Calculated properties

bare W(110) surface, (cyclopentadienyl)tris(dimethylamido)hafnium adsorbed on a full inhibitor layer of aniline (bound by aniline → C6H6N* + ½ H2; 2.7 per nm²), 1.48 nm² supercell / optB88-vdW//r²SCAN+rVV10 (remark: not checked against measurements) / molecular ΔE_ads (negative for binding) -1.12 eV
clean c-TaN(100), distorted, MoCl5 adsorbed on a full inhibitor layer of 3-hexyne (bound by hexyne → C6H9* + ½ H2; 3.2 per nm²), 1.54 nm² supercell / r²SCAN+rVV10 (remark: not checked against measurements; the adsorbed precursor is ionized, so this holds only at about one per cell; the ideal slab's distortion is peculiar to this cell) / molecular ΔE_ads (negative for binding) -1.81 eV
amorphous WO3 with 4.1 OH per nm² (a model of tungsten's native oxide), tricarbonyl(1,3-cyclohexadiene)ruthenium adsorbed, 1.46 nm² cell / optB88-vdW//r²SCAN+rVV10 (remark: not checked against measurements; one patch of a glass that a learned potential made) / molecular ΔE_ads (negative for binding) -0.90 eV
bare Cu(111) surface, bis(ethylcyclopentadienyl)ruthenium adsorbed on a full inhibitor layer of imidazole (bound by imidazole → C3H3N2* + ½ H2; 6.1 per nm²), 1.48 nm² supercell / optB88-vdW//r²SCAN+rVV10 (remark: not checked against measurements) / molecular ΔE_ads (negative for binding) -0.84 eV
bare Mo(110) surface, MoCl5 adsorbed on a full inhibitor layer of benzoic acid (bound by PhCOOH → C7H5O2* + ½ H2; 2.0 per nm²), 1.54 nm² supercell / rev-vdW-DF2//r²SCAN+rVV10 (remark: not checked against measurements) / molecular ΔE_ads (negative for binding) -1.95 eV
bare Ru(0001), dicarbonyl(cyclopentadienyl)cobalt adsorbed on a full inhibitor layer of acetic acid (bound by AcOH → C2H3O2* + ½ H2; 7.6 per nm²), 1.57 nm² cell / optB88-vdW//r²SCAN+rVV10 (remark: not checked against measurements) / molecular ΔE_ads (negative for binding) -0.57 eV
amorphous SiO2 film surface with an areal OH density of 4.1/nm², dicarbonyl(cyclopentadienyl)(ethyl)ruthenium adsorbed on a full inhibitor layer of bis(dimethylamino)dimethylsilane (bound by SiMe2(NMe2)2 + H* → SiC4H12N* + C2H7N; 2.1 per nm²), less one molecule per cell,, 1.45 nm² supercell / ωB97M-V//r²SCAN+rVV10 (remark: not checked against measurements; one patch of a glass that a learned potential made; the reference layer relaxed to a lower form; the slab has a lower form) / molecular ΔE_ads (negative for binding) -0.84 eV
amorphous InGaZnO4 film surface with an areal OH density of 6.9/nm², tricarbonyl(2,3-dimethylbutadiene)ruthenium adsorbed, 1.16 nm² supercell / HSE06-D3(BJ)//r²SCAN+rVV10 (remark: not checked against measurements; one patch of a glass that a learned potential made; the slab has a lower form) / molecular ΔE_ads (negative for binding) -0.96 eV
amorphous Al2O3 film surface with an areal OH density of 7.2/nm², MoCl5 adsorbed on a full inhibitor layer of phenylphosphonic acid (bound by PhPO3H2 + OH* → PC6H6O3* + H2O; 3.6 per nm²), less one molecule per cell,, 1.11 nm² supercell / r²SCAN+rVV10 (remark: not checked against measurements; one patch of a glass that a learned potential made; the reference layer relaxed to a lower form; the slab has a lower form) / molecular ΔE_ads (negative for binding) -1.13 eV
amorphous HfO2 film surface with an areal OH density of 6.7/nm², (cyclopentadienyl)tris(dimethylamido)hafnium adsorbed on a full inhibitor layer of benzotriazole (bound by benzotriazole + OH* → C6H4N3* + H2O; 4.2 per nm²), 1.19 nm² supercell / HSE06-D3(BJ)//r²SCAN+rVV10 (remark: not checked against measurements; one patch of a glass that a learned potential made) / molecular ΔE_ads (negative for binding) -0.96 eV
TiN(111) with a full O overlayer on the next-layer N sites, a third of it H-terminated, carrying O-MoO2Br* from MoO2Br2 + O-H* → O-MoO2Br* + HBr, H2 adsorbed, 0.93 nm² supercell / r²SCAN+rVV10 (remark: not checked against measurements; the reference surface relaxed to a lower form) / molecular ΔE_ads (negative for binding) -0.07 eV
amorphous Si2N2O with 1.7 NH2, 3.4 OH and 3.4 NH per nm², bis(cyclopentadienyl)ruthenium adsorbed, 1.18 nm² cell / HSE06-D3(BJ)//r²SCAN+rVV10 (remark: not checked against measurements; one patch of a glass that a learned potential made; the slab has a lower form) / molecular ΔE_ads (negative for binding) -0.85 eV
OH-terminated disordered RuO2 layer on Ru(0001) at 3.8 OH/nm², modelling native ruthenium oxide, trichloro(cyclopentadienyl)hafnium adsorbed, 1.57 nm² supercell / optB88-vdW//r²SCAN+rVV10 (remark: not checked against measurements; a structure isn't fully relaxed; includes a change of the surface's moments; its electronic state is in doubt; one patch of a glass that a learned potential made) / molecular ΔE_ads (negative for binding) -1.89 eV
amorphous Ta2O5 film surface with an areal OH density of 4.7/nm², H2O adsorbed on a full inhibitor layer of ethanol (bound by EtOH + OH* → C2H5O* + H2O; 4.7 per nm²), 1.27 nm² supercell / rev-vdW-DF2//r²SCAN+rVV10 (remark: r2SCAN+rVV10 missed its lab check on layers' densities and losses; one patch of a glass that a learned potential made; the slab has a lower form) / molecular ΔE_ads (negative for binding) -0.60 eV
wurtzite CoO(0001) with 5.7 bridging OH per nm² (a model of cobalt's native oxide), carrying the product of RuCp2 → C10H9Ru* + H* (by C-H scission, and then H2O leaves to the gas, taking the surface's OH with it), H2 adsorbed, 1.40 nm² supercell / rev-vdW-DF2//r²SCAN+rVV10 (remark: not checked against measurements; the precursor's own reaction is doubtful; this method nearly closes the oxide's gap) / molecular ΔE_ads (negative for binding) -0.07 eV
(110) face of silicon in which every outermost atom carries one hydrogen atom, Si3H8 adsorbed, 1.25 nm² supercell / ωB97M-V//r²SCAN+rVV10 (remark: not checked against measurements) / molecular ΔE_ads (negative for binding) -0.44 eV
amorphous MoO3 with 4.1 OH per nm² (a model of molybdenum's native oxide), MoCl5 adsorbed on a full inhibitor layer of bis(dimethylamino)dimethylsilane (bound by SiMe2(NMe2)2 + H* → SiC4H12N* + C2H7N; 2.0 per nm²), 1.46 nm² cell / rev-vdW-DF2//r²SCAN+rVV10 (remark: not checked against measurements; a structure isn't fully relaxed; one patch of a glass that a learned potential made) / molecular ΔE_ads (negative for binding) -0.73 eV